First-principles data

Calculations on MnSn2F6 (C2/c) with r²SCAN+U yield an abs(m_spin) on Mn (SOC) of 4.19 Bohr magnetons and a total spin magnetic moment with spin-orbit coupling of 5.00 μB per formula unit.

Calculations on Ba7AgBi2O2 (I4/mmm) with r²SCAN+rVV10 (remark: metallic, and in good metals electrons carry most of the heat) yield a bulk/shear modulus ratio of 1.89, a longitudinal sound velocity vL of 3.14 km s⁻¹, a speed of sound (transverse waves) of 1.75 km s⁻¹, a Debye sound velocity vD of 1.95 km s⁻¹, a Debye temperature of 178 K and a minimal lattice thermal conductivity (k_min) of 0.35 W m⁻¹ K⁻¹.

With r²SCAN, we obtain for YIrP (I41md) an average QTAIM charge of Y of 1.84 e, an average QTAIM charge of Ir of -1.15 e and an average QTAIM charge of P of -0.69 e.

With r²SCAN+rVV10, we obtain for K3GeSe3 (C2/m) a ΔEf of -1.17 eV/atom.

Calculations on C12H20N4O12P4 (P-1) with r²SCAN+rVV10 yield an electron effective mass me* along the b direction of 4.5 m₀ and an electron m* at 18° relative to [111] of 33 m₀.

With r²SCAN, we obtain for EuYRh2B2N2 (P4mm) a plasma frequency ωp of 3.42 eV, an rms electron group velocity at EF of 3.24 ×10⁵ m/s, a product of resistivity and mean free path of 18.2 ×10⁻¹⁶ Ω m², a minimum plasma energy ħω_p of 2.25 eV, an ωp,max of 3.87 eV and a best-axis ρλ of 15.1 ×10⁻¹⁶ Ω m².

With r²SCAN+rVV10, we obtain for C10H14N8O4S2 (P21/c) a mh* (∥ a) of 2.9 m₀ and a mh* along b of 7.3 m₀.

Calculations on Sc6Pd5In (Immm) with r²SCAN yield a perceptual lightness L* of 67, a CIELAB a* of 9, a CIE b* of 13 and a C*ab of 16.

With HSE, we obtain for Ag2MnTeO6 (R3) a calculated band gap Eg of 2.49 eV.

Calculations on AgFe2Cl8 (C2/m) with r²SCAN+U+rVV10 yield a calculated band gap Eg of 0.40 eV.

With r²SCAN+rVV10, we obtain for Na3UGe2Te6 (C2/m) a calculated band gap Eg of 0.60 eV.

With r²SCAN, we obtain for ScTiNiCu (F-43m) a mean atomic volume of 15.0 Å3/atom.

Calculations on MgZr4Ag (P4/mmm) with r²SCAN yield a bulk elastic modulus of 73 GPa.

Calculations on Sm2Zn17 (P63/mmc) with r²SCAN yield a ΔEf of -0.30 eV/atom.

With r²SCAN, we obtain for Fe4CoAl (P4/mmm) an ε2^inter(3 eV) of 16 and an ε2^inter(5 eV) of 5.0.

With r²SCAN, we obtain for Fe2RuGa (F-43m) a bulk elastic modulus of 197 GPa.

With r²SCAN+rVV10, we obtain for C18H12Cl2N2O4 (P-1) an average Bader volume of C of 9.4 Å^3, an average Bader volume of H of 4.9 Å^3, an average Bader volume of O of 15.9 Å^3, an average Bader volume of N of 12.1 Å^3 and an average Bader volume of Cl of 27.6 Å^3.

Calculations on Ca4O3F2 (C2/m) with r²SCAN yield an energy separation between the two highest valence bands of 0.01 eV.

Calculations on C17H15ClO2 (P21) with r²SCAN+rVV10 shifted to the HSE06 gap yield a long-wavelength refractive index of 1.93, an ε∞ of 3.72, a 589 nm refractive index of 2.11, a Δn(λ → ∞) of 0.631, a Δn(589 nm) of 0.973 and a photon energy at which the direct absorption coefficient reaches 1 μm⁻¹ of 2.76 eV.

With r²SCAN+rVV10, we obtain for C23H18Ag2N12 (P1) a bulk elastic modulus of 14 GPa.

With r²SCAN, we obtain for Nb5W4Fe (P4/mmm) a ΔEf of -0.01 eV/atom.

Calculations on V3P (P42/n) with r²SCAN yield an electric field gradient Vzz at P of 2.67 ×10²¹ V/m² and a ηQ(P) of 0.46.

Calculations on K3TmBi2S6 (C2/m) with r²SCAN+rVV10 yield an energy separation between the two highest valence bands of 0.24 eV.

With r²SCAN+U shifted to the HSE06 gap, we obtain for MgV4O8F4 (P1) a long-wavelength refractive index of 2.05, an ε∞ of 4.20, a 589 nm refractive index of 2.15, a Δn(λ → ∞) of 0.244, a Δn(589 nm) of 0.282 and a photon energy at which the direct absorption coefficient reaches 1 μm⁻¹ of 2.46 eV.